Simulation summary

Within mBEEF, Ga7As6Sb [R3m] (remark: doubtful: it includes the strain energy of another functional's geometry) is found to have a ΔHf of -0.37 eV/atom.